Calculated properties

DFT-LDA run on ZrHfC2 (P4/mmm), on the lattice of ZrTaC2 finished: density of states within about 0.2 eV of the Fermi level = 0.138 states/eV per atom
GGA-PBEsol run on HfWTiC (P-6m2) finished: density of states within about 0.2 eV of the Fermi level = 0.964 states/eV per atom
GGA-PBEsol run on B2 MgAu (Pm3̄m), -1.6% uniaxial strain parallel to [001] finished: density of states within about 0.2 eV of the Fermi level = 0.272 states/eV per atom, mean Fermi velocity = 13.07 10⁵ m/s, Drude plasma energy (mean over directions) = 8.837 eV, Drude plasma energy (in the basal plane) = 8.849 eV, Drude plasma energy (along c) = 8.812 eV, resistivity times mean free path, ρλ (mean over directions) = 8.691 10⁻¹⁶ Ω m²
GGA-PBEsol run on C15 LaRh₂ (remark: doubtful) finished: density of states within about 0.2 eV of the Fermi level = 0.485 states/eV per atom
GGA-PBE run on InCu₂Sb (P6̄m2) finished: density of states within about 0.2 eV of the Fermi level = 0.320 states/eV per atom, mean Fermi velocity = 9.735 10⁵ m/s
RPBE run on AuCuGe2 (P-3m1) finished: density of states within about 0.2 eV of the Fermi level = 0.329 states/eV per atom, mean Fermi velocity = 10.20 10⁵ m/s
r²SCAN run on Nb₂TaC₃ (P3̄m1), fixed Hf₂TaC₃ cell finished: density of states within about 0.2 eV of the Fermi level = 0.336 states/eV per atom, Drude plasma energy (mean over directions) = 6.662 eV, Drude plasma energy (in the basal plane) = 6.730 eV, Drude plasma energy (along c) = 6.523 eV, resistivity times mean free path, ρλ (mean over directions) = 8.630 10⁻¹⁶ Ω m², resistivity times mean free path, ρλ (in the basal plane) = 8.448 10⁻¹⁶ Ω m²
LAK run on PbHg₂ (P6/mmm) finished: density of states within about 0.2 eV of the Fermi level = 0.341 states/eV per atom, mean Fermi velocity = 10.75 10⁵ m/s
GGA-PBE run on ordered Hf₀.₅Ti₀.₅Si₂ (F222) finished: density of states within about 0.2 eV of the Fermi level = 0.345 states/eV per atom
GGA-PBE run on Zr2NbCN2 (P-3m1), on the lattice of Zr2VCN2 finished: density of states within about 0.2 eV of the Fermi level = 0.293 states/eV per atom
GGA-PBE run on AgCu2Sb (P-6m2) finished: density of states within about 0.2 eV of the Fermi level = 0.477 states/eV per atom, mean Fermi velocity = 8.171 10⁵ m/s
DFT-LDA run on HfAu2Al (Fm-3m) finished: density of states within about 0.2 eV of the Fermi level = 0.304 states/eV per atom
GGA-PBEsol run on L12 AgPt₃ finished: density of states within about 0.2 eV of the Fermi level = 0.874 states/eV per atom, mean Fermi velocity = 4.034 10⁵ m/s, shear modulus (Hill average) = 74.86 GPa, Young's modulus (Hill average) = 203.5 GPa, elastic constant C11 = 307.2 GPa, elastic constant C12 = 208.3 GPa
DFT-LDA run on YZnPb (F4̄3m), fixed YAuPb cell finished: density of states within about 0.2 eV of the Fermi level = 0.616 states/eV per atom, mean Fermi velocity = 5.556 10⁵ m/s
GGA-PBEsol run on WGeSi (P4/nmm) finished: density of states within about 0.2 eV of the Fermi level = 0.168 states/eV per atom, shear modulus (Hill average) = 170.2 GPa, Young's modulus (Hill average) = 401.3 GPa, elastic constant C11 = 393.5 GPa, elastic constant C12 = 124.9 GPa, elastic constant C13 = 99.39 GPa
DFT-LDA run on hexagonal close-packed magnesium, +1.5% biaxial strain parallel to (0001) finished: density of states within about 0.2 eV of the Fermi level = 0.439 states/eV per atom, mean Fermi velocity = 9.379 10⁵ m/s, Drude plasma energy (mean over directions) = 7.871 eV, Drude plasma energy (in the basal plane) = 7.746 eV, Drude plasma energy (along c) = 8.114 eV, resistivity times mean free path, ρλ (mean over directions) = 9.306 10⁻¹⁶ Ω m²
GGA-PBEsol run on SrAg₅ (P6/mmm) finished: density of states within about 0.2 eV of the Fermi level = 0.414 states/eV per atom, Drude plasma energy (mean over directions) = 6.440 eV, Drude plasma energy (in the basal plane) = 5.478 eV, Drude plasma energy (along c) = 8.026 eV, resistivity times mean free path, ρλ (mean over directions) = 11.43 10⁻¹⁶ Ω m², resistivity times mean free path, ρλ (in the basal plane) = 14.48 10⁻¹⁶ Ω m²
GGA-PBEsol run on HfRh3 (Pm-3m), -1.2% biaxial strain in the (001) plane finished: density of states within about 0.2 eV of the Fermi level = 0.859 states/eV per atom, mean Fermi velocity = 4.403 10⁵ m/s, Drude plasma energy (mean over directions) = 6.114 eV, Drude plasma energy (in the basal plane) = 6.171 eV, Drude plasma energy (along c) = 5.997 eV, resistivity times mean free path, ρλ (mean over directions) = 7.241 10⁻¹⁶ Ω m²
r²SCAN run on NbMo3 (P4/mmm) finished: density of states within about 0.2 eV of the Fermi level = 0.470 states/eV per atom, mean Fermi velocity = 7.545 10⁵ m/s, shear modulus (Hill average) = 108.2 GPa, Young's modulus (Hill average) = 283.4 GPa, elastic constant C11 = 385.2 GPa, elastic constant C12 = 214.9 GPa
rSCAN run on barium-I finished: density of states within about 0.2 eV of the Fermi level = 1.271 states/eV per atom, mean Fermi velocity = 3.759 10⁵ m/s
GGA-PBE run on LiMgPdSb (F4̄3m) finished: density of states within about 0.2 eV of the Fermi level = 0.157 states/eV per atom, mean Fermi velocity = 5.790 10⁵ m/s
r²SCAN run on B2 ZrRu, +3% biaxial (001) strain at constant perpendicular cell length finished: density of states within about 0.2 eV of the Fermi level = 0.265 states/eV per atom, Drude plasma energy (mean over directions) = 4.287 eV, Drude plasma energy (in the basal plane) = 4.224 eV, Drude plasma energy (along c) = 4.409 eV, resistivity times mean free path, ρλ (mean over directions) = 20.51 10⁻¹⁶ Ω m², resistivity times mean free path, ρλ (in the basal plane) = 21.05 10⁻¹⁶ Ω m²
GGA-PBE run on rock-salt scandium arsenide, under 15 GPa finished: density of states within about 0.2 eV of the Fermi level = 0.133 states/eV per atom
PW91 run on ZrVGe₂ (P4/mmm) finished: density of states within about 0.2 eV of the Fermi level = 0.814 states/eV per atom, mean Fermi velocity = 2.375 10⁵ m/s, spin polarisation near the Fermi level = 43.95 %, largest spin moment on one atom = 0.693 μB
GGA-PBEsol run on MoRu₂Al (Fm3̄m) finished: density of states within about 0.2 eV of the Fermi level = 0.906 states/eV per atom, mean Fermi velocity = 2.546 10⁵ m/s, shear modulus (Hill average) = 96.18 GPa, Young's modulus (Hill average) = 257.4 GPa, elastic constant C11 = 358.5 GPa, elastic constant C12 = 218.2 GPa
revPBE run on rock-salt TaC (Fm-3m), +1% biaxial strain in the (001) plane finished: density of states within about 0.2 eV of the Fermi level = 0.318 states/eV per atom, mean Fermi velocity = 9.495 10⁵ m/s, energy relative to the unstrained cell = 5.962 meV/atom, mean in-plane stress, positive in tension = 7.702 GPa
GGA-PBEsol run on NbMoRhAl (P4mm) finished: density of states within about 0.2 eV of the Fermi level = 0.821 states/eV per atom, mean Fermi velocity = 2.841 10⁵ m/s, Drude plasma energy (mean over directions) = 4.212 eV, Drude plasma energy (in the basal plane) = 4.591 eV, Drude plasma energy (along c) = 3.329 eV, resistivity times mean free path, ρλ (mean over directions) = 10.02 10⁻¹⁶ Ω m²
PW91 run on body-centered cubic niobium, [110] axis strained by -3%, remaining dimensions unchanged finished: density of states within about 0.2 eV of the Fermi level = 1.474 states/eV per atom, mean Fermi velocity = 5.716 10⁵ m/s
GGA-PBEsol run on B2 ruthenium aluminide, +2.4% biaxial strain parallel to (001) finished: density of states within about 0.2 eV of the Fermi level = 0.801 states/eV per atom, mean Fermi velocity = 5.482 10⁵ m/s, Drude plasma energy (mean over directions) = 7.715 eV, Drude plasma energy (in the basal plane) = 7.688 eV, Drude plasma energy (along c) = 7.769 eV, resistivity times mean free path, ρλ (mean over directions) = 5.648 10⁻¹⁶ Ω m²
GGA-PBEsol run on ScMgGe (P6₃mc), fixed ScAuGe cell finished: density of states within about 0.2 eV of the Fermi level = 0.560 states/eV per atom
r2SCAN+SOC run on NbWC (P4/nmm) finished: density of states within about 0.2 eV of the Fermi level = 0.483 states/eV per atom
r²SCAN run on Zr2RuB (P63/mmc) finished: density of states within about 0.2 eV of the Fermi level = 0.812 states/eV per atom, shear modulus (Hill average) = 43.35 GPa, Young's modulus (Hill average) = 118.8 GPa, elastic constant C11 = 174.7 GPa, elastic constant C12 = 124.6 GPa, elastic constant C13 = 136.1 GPa